Simulation summary

| compound | space group | case | theory | remark | result |
|---|---|---|---|---|---|
| Ti2WMoSe8 | Imm2 | Cl substituting for Se (site 3 of 4), 1 in 16 | r2SCAN+D3(BJ) | - | average DOS within approximately ±0.4 eV of the Fermi level 0.344 states/eV per atom |
| MnNiGe | No. 62 | (001) surface plane, 14.0 Å thick film | GGA-PBEsol | - | surface energy σ 2.08 J/m2 |
| Fe9Co2Pt | No. 123 | neutral Fe monovacancy (next to 4 Co and 10 Fe), 24-atom host supercell | r²SCAN | - | maximum atomic displacement in the host lattice 0.098 Å |
| Ti2VC3 | I4/mmm | (100) surface, 9.0 Å film | MGGAC | - | average DOS within approximately ±0.2 eV of the Fermi level 0.406 states/eV per atom |
| HfZr2Ti2N5 | I4mm | (110) surface, 6.6 Å film | HSE | - | work function Φ 2.17 eV |
| Rb4In2S5 | No. 2 | substitutional Hg impurity at the In site (site 2 of 2), 1 of 8 replaced | r²SCAN | - | substitution energy 2.85 eV |
| Hf2Ni2AlSb | No. 122 | - | GGA-PBEsol | - | E_f -0.67 eV/atom |
| Ta2WB2 | No. 127 | (100) surface plane, 18.2 Å thick film | AM05 | doubtful: it includes the strain energy of another functional's geometry | surface energy σ 4.21 J/m2 |
| khatyrkite (Al2Cu) | - | substitutional Na impurity at the Al site, 3.12% Na-doped | HSE | doubtful | average DOS within approximately ±0.4 eV of the Fermi level 0.302 states/eV per atom |
| Ba6NO3F2 | C2/m | Cs substituting for Ba (site 2 of 2), 1 in 18 | BEEF-vdW | - | average DOS within approximately ±0.4 eV of the Fermi level 0.169 states/eV per atom |
| Ge5S2Se2Te | No. 8 | (010) surface plane, 3.9 Å thick film | r²SCAN | - | ionization potential (IP) 5.05 eV |
| CaPdNiP2 | No. 119 | (100) surface plane, 4.0 Å thick film | r²SCAN | - | average DOS within approximately ±0.2 eV of the Fermi level 0.283 states/eV per atom |